First-principles data

substitutional B on a threefold-coordinated Si site with three Si neighbors near the HfSiO4/Si(001) interface, distance from interface 2 0.6 Å, within Si, underside (001) face adjoining HfSiO4 by TASK (remark: one site in one model; shallow levels aren't counted) -> thermodynamically stable charge state with the Fermi level at the Si valence band maximum 0.00 e, stable charge state with the Fermi level at the conduction band minimum of Si -1 e
V_Si + 3 H near the SiO2/Si(001) interface (model 2), at a depth of 2.7 Å in the Si from interface 1 by HISS (remark: one site in one model; shallow levels aren't counted; includes a wider rearrangement of the stack) -> thermodynamically stable charge state with the Fermi level at the Si valence band maximum 1 e, stable charge state with the Fermi level at the conduction band minimum of Si 0.00 e